First-principles data

According to r²SCAN, Ni2As (P4/nmm) has a formation energy from the elements of -0.21 eV/atom.